Simulation summary

crystal; symmetry; case; method; calculated electronic band gap [eV]; lab value
In2S3; P21/m; (010) surface, thickness t = 13.6 Å; DFT-HSE06; 2.3; bulk In2S3 (β, I41/amd): band gap 2.0 eV